crystal, space group, theory, mean Bader charge (La) [e], mean Bader charge (Mg) [e], mean Bader charge (Ir) [e], mean Bader charge (Ga) [e]
La-Mg-Ir-Ga compound LaMgIr2Ga2, P-3m1, r2SCAN meta-GGA, 1.63, 1.61, -1.77, 0.16